First-principles data

Compound	Space group	System	Theory	Remark	Result
hydroxylated α-cristobalite SiO₂(101) (single silanols, 4.9 OH/nm²)	-	C atom (in C4H13N2OSn; bonded to 3 H and N; one of 4 alike) of the adsorbed product of the step O-Sn(NMe2)3* + H2O → O-Sn(NMe2)2(OH)* + HNMe2 (earlier: Sn(NMe2)4 binds at O-H and loses NMe2 as HNMe2), coverage 0.61 per nm²	PBEsol ΔSCF on r2SCAN+rVV10 geometries	not checked against measurements; the product may have lower forms	C 1s core-level shift relative to C bonded to 3 H and N in gas-phase Sn(NMe2)4 0.23 eV
clean (0001) surface of ruthenium	-	C atom (bonded to H and 2 C, and to 3 Ru of the surface; one of 2 alike) of intact adsorbed MgCp2, coverage 0.99 per nm²	r2SCAN ΔSCF on r2SCAN+rVV10 geometries	not checked against measurements; partly dissociated, with a bond stretched by over 18%	core-level C 1s binding-energy shift (relative to C bonded to H, 2 C and Mg in gaseous MgCp2, after adding the adsorbate-free surface's work function) 0.01 eV; initial-state part of the C 1s shift (relative to C bonded to H, 2 C and Mg in gaseous MgCp2, after adding the adsorbate-free surface's work function) 2.80 eV; final-state (screening) part of the C 1s shift (relative to C bonded to H, 2 C and Mg in gaseous MgCp2, after adding the adsorbate-free surface's work function) -2.79 eV
diamond cubic elemental silicon	-	complex of a substitutional antimony impurity and a carbon interstitial (Sb(Si)–Cᵢ), charge -1, atom: C with 3 Si at 1.77 to 1.79 Å, part of the defect	PBEsol ΔSCF on r2SCAN geometries	such values missed their lab check; one k-point can split like atoms by about 0.3 eV	C 1s core-level shift with respect to C_Si in the 0 charge state -2.68 eV
clean a-InGaZnO₄ slab	-	C atom (in CH3AlCl; bonded to 3 H and Al) of reacted AlMe2Cl (split into CH3AlCl (on O) and CH3 (on O)), coverage 0.86 per nm²	r2SCAN ΔSCF on r2SCAN+rVV10 geometries	not checked against measurements; one small patch, and a learned potential made the glass; other products may be lower	C 1s core-level shift (CLS) referenced to C coordinated by 3 H and Al in the free AlMe2Cl molecule -0.53 eV; initial-state part of the C 1s shift (relative to C bonded to 3 H and Al in gaseous AlMe2Cl) 0.36 eV; final-state (screening) part of the C 1s shift (relative to C bonded to 3 H and Al in gaseous AlMe2Cl) -0.89 eV
hydroxylated (-111) surface of monoclinic HfO₂ with 2.3 terminal and 2.3 bridging OH groups per nm²	-	C atom (in C2H5S; bonded to 2 H, C and S) of the adsorbed product of the step OH* + EtSH → SEt* + H2O, coverage 0.76 per nm²	PBEsol ΔSCF on r2SCAN+rVV10 geometries	not checked against measurements; the product may have lower forms	core-level C 1s binding-energy shift (relative to C bonded to 2 H, C and S in gaseous EtSH) -1.88 eV
clean (110) surface of molybdenum	-	C atom (bonded to 3 H and C; one of 4 alike) of intact adsorbed SiH3(NiPr2), coverage 0.89 per nm²	PBEsol ΔSCF on r2SCAN+rVV10 geometries	not checked against measurements; at best metastable, as a reacted form is lower	chemical shift of the carbon 1s binding energy relative to C with 3 H and one C as neighbours in SiH₃(NiPr₂) vapour after adding the work function of the surface without adsorbate -0.69 eV
bare (0001) surface of α-Al₂O₃	-	C atom (bonded to O and Co; one of 2 alike) of intact adsorbed CoCp(CO)2, coverage 0.73 per nm²	r2SCAN ΔSCF on r2SCAN+rVV10 geometries	not checked against measurements; less sure, as electrons probably drifted into a level that the hole pulls down	core-level C 1s binding-energy shift (relative to C bonded to O and Co in gaseous CoCp(CO)2) 0.47 eV; final-state (screening) part of the C 1s shift (relative to C bonded to O and Co in gaseous CoCp(CO)2) -1.30 eV
Ir(111)-(2×2) with 0.25 ML of O in fcc sites	-	C atom (bonded to 3 H and C; one of 3 alike) of intact adsorbed dicobalt hexacarbonyl tert-butylacetylene, coverage 0.98 per nm²	RPBE ΔSCF on r2SCAN+rVV10 geometries	not checked against measurements; at best metastable, as a reacted form is lower	core-level C 1s binding-energy shift (relative to C bonded to 3 H and C in gaseous CCTBA, after adding the adsorbate-free surface's work function) -1.01 eV
clean RuAl(110)	-	C atom (bonded to H, C and N, and to Ru of the surface) of intact adsorbed pyridine, coverage 1.00 per nm²	r2SCAN ΔSCF on r2SCAN+rVV10 geometries	not checked against measurements	core-level C 1s binding-energy shift (relative to C bonded to H, N and C in gaseous pyridine, after adding the adsorbate-free surface's work function) -1.67 eV; initial-state part of the C 1s shift (relative to C bonded to H, N and C in gaseous pyridine, after adding the adsorbate-free surface's work function) 1.38 eV; final-state (screening) part of the C 1s shift (relative to C bonded to H, N and C in gaseous pyridine, after adding the adsorbate-free surface's work function) -3.05 eV
clean (111) surface of rhodium	-	C atom (bonded to 3 H and N; one of 6 alike) of intact adsorbed ZrCp(NMe2)3, coverage 1.01 per nm²	PBEsol ΔSCF on r2SCAN+rVV10 geometries	not checked against measurements	C 1s photoemission binding-energy shift ΔE_b from the C site bonded to 3 H and N in the gas-phase (C5H5)Zr(NMe2)3 precursor, corrected by adding the surface's pre-adsorption work function -0.28 eV
beta-Ga2O3	C2/m	C on O's site next to F on O's site, charge -1, on the O site with 4 Ga at 1.87 to 2.07 Å and the O site with 3 Ga at 1.84 to 1.94 Å, atom: C with 4 Ga at 1.89 to 1.94 Å, part of the defect	r2SCAN ΔSCF	such values missed their lab check; less sure, as charge may have moved towards the hole	C 1s XPS chemical shift vs. interstitial C (q = +4) -11.28 eV; C 1s XPS shift due to final-state effects (referenced to interstitial carbon in the +4 charge state) -1.23 eV
hydroxylated monoclinic ZrO2(-111), with 4.5 bridging OH per nm²	-	C atom (bonded to 2 H, O and C) of intact adsorbed EtOH, coverage 0.75 per nm²	HSE06 ΔSCF on r2SCAN+rVV10 geometries	not checked against measurements; a bond of the surface opens	core-level C 1s binding-energy shift (relative to C bonded to 2 H, O and C in gaseous EtOH) -1.08 eV
bare TiN(100)	-	C atom (bonded to 2 H and 2 C; one of 2 alike) of intact adsorbed tricarbonyl(1,3-cyclohexadiene)ruthenium, coverage 0.86 per nm²	RPBE ΔSCF on r2SCAN+rVV10 geometries	not checked against measurements; the hole is probably overscreened in this small cell; a charge-transfer final state, so the main line may lie higher	core-level C 1s binding-energy shift (relative to C bonded to 2 H and 2 C in gaseous Ru(chd)(CO)3, after adding the adsorbate-free surface's work function) -2.26 eV
hydrogen-passivated Si₀.₅Ge₀.₅(100)-2×1 surface (one H on each dimer atom)	-	C atom (in C5H3F6O2; bonded to 2 C and O) of reacted hexafluoroacetylacetone (enol) (turned into C5H3F6O2 (with H from the slab, on Si)), coverage 0.82 per nm²	PBEsol ΔSCF on r2SCAN+rVV10 geometries	not checked against measurements; one random arrangement of the alloy; other products may be lower	C 1s core-level shift vs. gas-phase hexafluoroacetylacetone (reference C bonded to O and 2 C, 1.31, 1.36 and 1.52 Å from its non-H neighbours) -2.70 eV